Calculated properties

DFT-r2SCAN gives Sr$_{7}$CaPt$_{2}$O$_{12}$ [R32, #155] (at 600 K) a κ$_{lat}$ of 2.2 W m-1 K-1, a lattice thermal conductivity κ$_{pure}$ of isotopically pure material of 2.2 W m-1 K-1, a lattice thermal conductivity κ$_{L}$ for 100 nm grains of 1.9 W m-1 K-1, a phonon thermal diffusivity D$_{ph}$ of 0.81 mm²/s, a volumetric heat capacity at constant volume of 2.70 MJ/(m³ K) and a heat-capacity-weighted anharmonic linewidth-to-frequency ratio in percent of 3.9. r²SCAN+rVV10 gives PdGeO4 [C2/m] (at 300 K) a κ$_{lat}$ of 61 W m-1 K-1, a lattice thermal conductivity κ$_{pure}$ of isotopically pure material of 65 W m-1 K-1, a lattice thermal conductivity κ$_{L}$ for 100 nm grains of 28 W m-1 K-1, a phonon thermal diffusivity D$_{ph}$ of 23 mm²/s, a volumetric heat capacity at constant volume of 2.61 MJ/(m³ K) and a heat-capacity-weighted anharmonic linewidth-to-frequency ratio in percent of 0.72. r²SCAN+rVV10 gives GeSb$_{2}$Se$_{4}$ [R3m, #160] (at 300 K) a κ$_{lat}$ of 1.3 W m-1 K-1, a lattice thermal conductivity κ$_{pure}$ of isotopically pure material of 1.3 W m-1 K-1, a lattice thermal conductivity κ$_{L}$ for 100 nm grains of 1.2 W m-1 K-1, a phonon thermal diffusivity D$_{ph}$ of 0.87 mm²/s, a volumetric heat capacity at constant volume of 1.55 MJ/(m³ K) and a heat-capacity-weighted anharmonic linewidth-to-frequency ratio in percent of 5.5. r²SCAN+rVV10 predicts that Sc$_{2}$SnTe$_{4}$ [C2/m, #12] (at 300 K) has a κ$_{lat}$ of 1.4 W m-1 K-1, a lattice thermal conductivity κ$_{pure}$ of isotopically pure material of 1.4 W m-1 K-1, a lattice thermal conductivity κ$_{L}$ for 100 nm grains of 1.1 W m-1 K-1, a phonon thermal diffusivity D$_{ph}$ of 1.1 mm²/s, a volumetric heat capacity at constant volume of 1.26 MJ/(m³ K) and a heat-capacity-weighted anharmonic linewidth-to-frequency ratio in percent of 2.9. r²SCAN+rVV10 predicts that BaFe$_{2}$Se$_{3}$ [Pmc2$_{1}$, #26] (at 300 K) has a κ$_{lat}$ of 0.58 W m-1 K-1, a lattice thermal conductivity κ$_{pure}$ of isotopically pure material of 0.59 W m-1 K-1, a lattice thermal conductivity κ$_{L}$ for 100 nm grains of 0.53 W m-1 K-1, a phonon thermal diffusivity D$_{ph}$ of 0.36 mm²/s, a volumetric heat capacity at constant volume of 1.59 MJ/(m³ K) and a heat-capacity-weighted anharmonic linewidth-to-frequency ratio in percent of 4.1. r²SCAN+rVV10 predicts that Ba3B2S6 [C2/c] (at 300 K) has a κ$_{lat}$ of 1.7 W m-1 K-1, a lattice thermal conductivity κ$_{pure}$ of isotopically pure material of 1.8 W m-1 K-1, a lattice thermal conductivity κ$_{L}$ for 100 nm grains of 1.3 W m-1 K-1, a phonon thermal diffusivity D$_{ph}$ of 1.3 mm²/s, a volumetric heat capacity at constant volume of 1.33 MJ/(m³ K) and a heat-capacity-weighted anharmonic linewidth-to-frequency ratio in percent of 2.2. DFT-r2SCAN gives SrBiO$_{3}$ [R3, #146] (at 300 K) a κ$_{lat}$ (a axis) of 2.6 W m-1 K-1, a lattice contribution to the b-axis thermal conductivity of 2.6 W m-1 K-1 and a lattice part of the thermal conductivity along c of 2.1 W m-1 K-1. DFT-r2SCAN predicts that SrCa$_{5}$S$_{6}$ [C2/m, #12] (at 600 K) has a κ$_{lat}$ of 4.6 W m-1 K-1, a lattice thermal conductivity κ$_{pure}$ of isotopically pure material of 4.6 W m-1 K-1, a lattice thermal conductivity κ$_{L}$ for 100 nm grains of 3.3 W m-1 K-1, a phonon thermal diffusivity D$_{ph}$ of 2.7 mm²/s, a volumetric heat capacity at constant volume of 1.70 MJ/(m³ K) and a heat-capacity-weighted anharmonic linewidth-to-frequency ratio in percent of 2.2. DFT-r2SCAN predicts that PrPS [Pnma] (at 300 K) has a κ$_{lat}$ of 5.8 W m-1 K-1, a lattice thermal conductivity κ$_{pure}$ of isotopically pure material of 5.9 W m-1 K-1, a lattice thermal conductivity κ$_{L}$ for 100 nm grains of 3.8 W m-1 K-1, a phonon thermal diffusivity D$_{ph}$ of 3.5 mm²/s, a volumetric heat capacity at constant volume of 1.67 MJ/(m³ K) and a heat-capacity-weighted anharmonic linewidth-to-frequency ratio in percent of 0.95. DFT-r2SCAN gives La$_{2}$MgZrO$_{6}$ [P2$_{1}$/c, #14] (at 300 K) a κ$_{lat}$ of 3.8 W m-1 K-1, a lattice thermal conductivity κ$_{pure}$ of isotopically pure material of 3.8 W m-1 K-1, a lattice thermal conductivity κ$_{L}$ for 100 nm grains of 2.5 W m-1 K-1, a phonon thermal diffusivity D$_{ph}$ of 1.5 mm²/s, a volumetric heat capacity at constant volume of 2.54 MJ/(m³ K) and a heat-capacity-weighted anharmonic linewidth-to-frequency ratio in percent of 2.9. r²SCAN+rVV10 predicts that Cs$_{2}$S [Pnma, #62] (at 300 K) has a κ$_{lat}$ of 0.52 W m-1 K-1, a lattice thermal conductivity κ$_{pure}$ of isotopically pure material of 0.52 W m-1 K-1, a lattice thermal conductivity κ$_{L}$ for 100 nm grains of 0.46 W m-1 K-1, a phonon thermal diffusivity D$_{ph}$ of 0.50 mm²/s, a volumetric heat capacity at constant volume of 1.04 MJ/(m³ K) and a heat-capacity-weighted anharmonic linewidth-to-frequency ratio in percent of 5.5. r²SCAN+rVV10 predicts that Ba2SrCaTe4 [P2/m] (at 300 K) has a κ$_{lat}$ of 4.5 W m-1 K-1, a lattice thermal conductivity κ$_{pure}$ of isotopically pure material of 4.6 W m-1 K-1, a lattice thermal conductivity κ$_{L}$ for 100 nm grains of 3.0 W m-1 K-1, a phonon thermal diffusivity D$_{ph}$ of 4.3 mm²/s, a volumetric heat capacity at constant volume of 1.05 MJ/(m³ K) and a heat-capacity-weighted anharmonic linewidth-to-frequency ratio in percent of 1.3. DFT-r2SCAN predicts that Ru (at 300 K) (remark: metallic, and in good metals electrons carry most of the heat; the lattice part leaves out scattering by electrons, so may be too high) has a κ$_{lat}$ (a axis) of 47 W m-1 K-1, a lattice contribution to the b-axis thermal conductivity of 47 W m-1 K-1 and a lattice part of the thermal conductivity along c of 77 W m-1 K-1. When it is measured, the thermal conductivity is 110 W/(m K) (in the basal plane, 273 K) and the thermal conductivity is 134 W/(m K) (along c, 273 K). r²SCAN+U predicts that Ba$_{4}$FeRuO$_{8}$ [Cmmm, #65] (at 300 K) has a κ$_{lat}$ (a axis) of 5.5 W m-1 K-1, a lattice contribution to the b-axis thermal conductivity of 4.1 W m-1 K-1 and a lattice part of the thermal conductivity along c of 5.4 W m-1 K-1. DFT-r2SCAN predicts that PbAc$_{3}$Ga$_{5}$O$_{14}$ [P321, #150] (at 300 K) has a κ$_{lat}$ (a axis) of 1.1 W m-1 K-1, a lattice contribution to the b-axis thermal conductivity of 1.1 W m-1 K-1 and a lattice part of the thermal conductivity along c of 1.7 W m-1 K-1. DFT-r2SCAN predicts that Zn$_{3}$MnSe$_{4}$ [P-43m, #215] (at 600 K) has a κ$_{lat}$ of 2.3 W m-1 K-1, a lattice thermal conductivity κ$_{pure}$ of isotopically pure material of 2.3 W m-1 K-1, a lattice thermal conductivity κ$_{L}$ for 100 nm grains of 1.4 W m-1 K-1, a phonon thermal diffusivity D$_{ph}$ of 1.3 mm²/s, a volumetric heat capacity at constant volume of 1.74 MJ/(m³ K) and a heat-capacity-weighted anharmonic linewidth-to-frequency ratio in percent of 5.2. DFT-r2SCAN predicts that DyTaO$_{4}$ [C2/c, #15] (at 300 K) has a κ$_{lat}$ of 5.8 W m-1 K-1, a lattice thermal conductivity κ$_{pure}$ of isotopically pure material of 5.8 W m-1 K-1, a lattice thermal conductivity κ$_{L}$ for 100 nm grains of 4.1 W m-1 K-1, a phonon thermal diffusivity D$_{ph}$ of 2.2 mm²/s, a volumetric heat capacity at constant volume of 2.58 MJ/(m³ K) and a heat-capacity-weighted anharmonic linewidth-to-frequency ratio in percent of 2.2. r²SCAN+rVV10 gives CsHoZnTe$_{3}$ [Cmcm, #63] (at 300 K) a κ$_{lat}$ (a axis) of 1.9 W m-1 K-1, a lattice contribution to the b-axis thermal conductivity of 0.47 W m-1 K-1 and a lattice part of the thermal conductivity along c of 1.1 W m-1 K-1. r²SCAN+rVV10 gives SrBiCuSe$_{3}$ [P2$_{1}$/m, #11] (at 300 K) a κ$_{lat}$ of 1.1 W m-1 K-1, a lattice thermal conductivity κ$_{pure}$ of isotopically pure material of 1.1 W m-1 K-1, a lattice thermal conductivity κ$_{L}$ for 100 nm grains of 0.85 W m-1 K-1, a phonon thermal diffusivity D$_{ph}$ of 0.68 mm²/s, a volumetric heat capacity at constant volume of 1.55 MJ/(m³ K) and a heat-capacity-weighted anharmonic linewidth-to-frequency ratio in percent of 7.7. DFT-r2SCAN gives CdAl$_{4}$As$_{4}$Se [R3m, #160] (at 600 K) a κ$_{lat}$ of 7.0 W m-1 K-1, a lattice thermal conductivity κ$_{pure}$ of isotopically pure material of 7.0 W m-1 K-1, a lattice thermal conductivity κ$_{L}$ for 100 nm grains of 4.8 W m-1 K-1, a phonon thermal diffusivity D$_{ph}$ of 4.2 mm²/s, a volumetric heat capacity at constant volume of 1.69 MJ/(m³ K) and a heat-capacity-weighted anharmonic linewidth-to-frequency ratio in percent of 1.5. DFT-r2SCAN predicts that Mn$_{2}$WSe$_{4}$ [P1, #1] (at 600 K) has a κ$_{lat}$ (a axis) of 1.7 W m-1 K-1, a lattice contribution to the b-axis thermal conductivity of 1.5 W m-1 K-1 and a lattice part of the thermal conductivity along c of 1.3 W m-1 K-1. r²SCAN+U predicts that Sr$_{2}$Mn(BO$_{3}$)$_{2}$ [C2/m, #12] (at 600 K) has a κ$_{lat}$ (a axis) of 1.8 W m-1 K-1, a lattice contribution to the b-axis thermal conductivity of 1.8 W m-1 K-1 and a lattice part of the thermal conductivity along c of 1.6 W m-1 K-1. DFT-r2SCAN predicts that Ba2H3I [P-3m1] (at 300 K) has a κ$_{lat}$ of 2.2 W m-1 K-1, a lattice thermal conductivity κ$_{pure}$ of isotopically pure material of 2.2 W m-1 K-1, a lattice thermal conductivity κ$_{L}$ for 100 nm grains of 1.9 W m-1 K-1, a phonon thermal diffusivity D$_{ph}$ of 1.8 mm²/s, a volumetric heat capacity at constant volume of 1.22 MJ/(m³ K) and a heat-capacity-weighted anharmonic linewidth-to-frequency ratio in percent of 4.8. DFT-r2SCAN gives MoN$_{2}$ [P-6m2, #187] (at 600 K) a κ$_{lat}$ of 72 W m-1 K-1, a lattice thermal conductivity κ$_{pure}$ of isotopically pure material of 85 W m-1 K-1, a lattice thermal conductivity κ$_{L}$ for 100 nm grains of 34 W m-1 K-1, a phonon thermal diffusivity D$_{ph}$ of 19 mm²/s, a volumetric heat capacity at constant volume of 3.76 MJ/(m³ K) and a heat-capacity-weighted anharmonic linewidth-to-frequency ratio in percent of 0.61. DFT-r2SCAN gives KNd$_{2}$NbO$_{6}$ [C2/m, #12] (at 300 K) a κ$_{lat}$ (a axis) of 4.1 W m-1 K-1, a lattice contribution to the b-axis thermal conductivity of 5.0 W m-1 K-1 and a lattice part of the thermal conductivity along c of 3.5 W m-1 K-1. r²SCAN+rVV10 predicts that CuGaGeTe$_{4}$ [I-4, #82] (at 600 K) has a κ$_{lat}$ of 2.3 W m-1 K-1, a lattice thermal conductivity κ$_{pure}$ of isotopically pure material of 2.4 W m-1 K-1, a lattice thermal conductivity κ$_{L}$ for 100 nm grains of 1.7 W m-1 K-1, a phonon thermal diffusivity D$_{ph}$ of 1.7 mm²/s, a volumetric heat capacity at constant volume of 1.42 MJ/(m³ K) and a heat-capacity-weighted anharmonic linewidth-to-frequency ratio in percent of 4.1. DFT-r2SCAN predicts that HP-KB3O5 [C2/c] (at 600 K) has a κ$_{lat}$ (a axis) of 1.9 W m-1 K-1, a lattice contribution to the b-axis thermal conductivity of 2.5 W m-1 K-1 and a lattice part of the thermal conductivity along c of 2.8 W m-1 K-1. DFT-r2SCAN predicts that Rb2TiSi3O9 [P63/m] (at 600 K) has a κ$_{lat}$ (a axis) of 1.6 W m-1 K-1, a lattice contribution to the b-axis thermal conductivity of 1.6 W m-1 K-1 and a lattice part of the thermal conductivity along c of 2.2 W m-1 K-1. r²SCAN+rVV10 gives HgBeTe2 [Cm, #8] (T = 300 K) a κ$_{lat}$ of 1.6 W m-1 K-1, a lattice thermal conductivity κ$_{pure}$ of isotopically pure material of 1.6 W m-1 K-1, a lattice thermal conductivity κ$_{L}$ for 100 nm grains of 1.0 W m-1 K-1, a phonon thermal diffusivity D$_{ph}$ of 1.2 mm²/s, a volumetric heat capacity at constant volume of 1.36 MJ/(m³ K) and a heat-capacity-weighted anharmonic linewidth-to-frequency ratio in percent of 3.0. DFT-r2SCAN predicts that full-Heusler Ru$_{2}$TiSn (at 600 K) has a κ$_{lat}$ of 10 W m-1 K-1, a lattice thermal conductivity κ$_{pure}$ of isotopically pure material of 11 W m-1 K-1, a lattice thermal conductivity κ$_{L}$ for 100 nm grains of 7.9 W m-1 K-1, a phonon thermal diffusivity D$_{ph}$ of 3.8 mm²/s, a volumetric heat capacity at constant volume of 2.66 MJ/(m³ K) and a heat-capacity-weighted anharmonic linewidth-to-frequency ratio in percent of 0.63. r²SCAN+rVV10 predicts that orthorhombic GeS (at 600 K) has a κ$_{lat}$ of 2.7 W m-1 K-1, a lattice thermal conductivity κ$_{pure}$ of isotopically pure material of 2.8 W m-1 K-1, a lattice thermal conductivity κ$_{L}$ for 100 nm grains of 2.3 W m-1 K-1, a phonon thermal diffusivity D$_{ph}$ of 1.4 mm²/s, a volumetric heat capacity at constant volume of 1.93 MJ/(m³ K) and a heat-capacity-weighted anharmonic linewidth-to-frequency ratio in percent of 2.9. r²SCAN+U predicts that Ca$_{2}$Ni$_{3}$O$_{8}$ [C2/m, #12] (at 300 K) has a κ$_{lat}$ (a axis) of 15 W m-1 K-1, a lattice contribution to the b-axis thermal conductivity of 21 W m-1 K-1 and a lattice part of the thermal conductivity along c of 24 W m-1 K-1.